## diamond cubic Si, Sn_Si–Cr_i center, charge +1, spin 5/2, about C2v symmetry, nucleus: Si with 3 Si at 2.32 to 2.39 Å, 1 Cr at 2.51 Å and 1 Sn at 2.61 Å, 2.51 Å from the atom with the most spin, mean of 2 alike
DD-PBE0 on HSE06 geometries results
net spin on the atom (in its Voronoi cell): 0.111 electrons

## the gas-phase dissociative electron attachment e⁻ + PdCl2(tmeda) → PdCl(tmeda) + Cl⁻, tmeda: tetramethylethylenediamine
PBE0-D3(BJ)//ωB97X-D3(BJ) results
remark: not checked against measurements
thermochemical threshold energy at 0 K: -0.18 eV

## a-Al2O3 with OH coverage of 7.2 nm⁻², Ru atom (in a molecule with no bond to the surface; bonded to 10 C) of intact adsorbed RuCp2, adsorbed at an areal density of 0.90/nm²
PBEsol ΔSCF on r2SCAN+rVV10 geometries results
remark: its lab check passed, but had no case like this; one small patch, and a learned potential made the glass; the surface is metastable, as it has a lower form; its calibration, in a metal, may not carry over; less sure for a transition metal in a compound
core-level Ru 3d5/2 binding energy (from the vacuum level of the adsorbate-free surface, calibrated to one measured line): 285.14 eV

## gaseous Mo(acac)3, name: tris(acetylacetonato)molybdenum
ωB97M-V//ωB97X-D3(BJ) results
remark: spin-contaminated
C 2p share of the extra electron's orbital in the relaxed anion: 59 %
Mo 4d share of the extra electron's orbital in the relaxed anion: 17 %
O 2p share of the extra electron's orbital in the relaxed anion: 13 %
H 1s share of the extra electron's orbital in the relaxed anion: 8 %
root-mean-square radius of the extra electron's orbital in the relaxed anion: 2.3 Å

## β-Si3N4, B_Si–Mg_Si center, charge 0, spin 1/2, about C1 symmetry, nucleus: Mg with 4 N at 1.90 to 2.06 Å, part of the defect, 2.06 Å from the atom with the most spin
DD-PBE0 on HSE06 geometries results
quadrupole coupling eQVzz/h of ²⁵Mg: 17.3 MHz
net spin on the atom (in its Voronoi cell): 0.003 electrons

## hexagonal GaN, Cd_Ga–In_Ga center, charge +1, spin 1, about C1 symmetry, nucleus: Ga with 4 N at 1.93 to 1.95 Å, 5.19 Å from the atom with the most spin
hybrid DFT (HSE06) results
quadrupole coupling eQVzz/h of ⁶⁹Ga: 12.7 MHz
field-gradient asymmetry η: 0.41
net spin on the atom (in its Voronoi cell): -0.003 electrons
net s spin on the atom (in its PAW sphere): -0.005 electrons
net p spin on the atom (in its PAW sphere): -0.006 electrons
net d spin on the atom (in its PAW sphere): 0.009 electrons

## amorphous In2O3, O atom (bonded to 4 In; 2.68 Å from the defect) at an O vacancy (charge +2; the missing O was bonded to 4 In; nearest metals In at 2.4 Å, In at 2.4 Å, In at 2.4 Å, In at 2.5 Å and In at 3.1 Å)
HSE06 on r2SCAN geometries results
remark: such values missed their lab check; a learned potential made the glass
quadrupole coupling C_Q of ¹⁷O: 1.90 MHz

## isolated Ge adatom on O-terminated TiN(111) (a full O monolayer in place of the next N layer)
transition-state theory on r2SCAN+rVV10 results
remark: this method missed its lab check on barriers; an idealized termination
rate per path of hopping in the easiest direction (25 °C): 6.3e+07 s⁻¹
rate per path of hopping in the easiest direction (100 °C): 5.6e+08 s⁻¹
rate per path of hopping in the easiest direction (250 °C): 6.7e+09 s⁻¹
rate per path of hopping in the easiest direction (400 °C): 2.7e+10 s⁻¹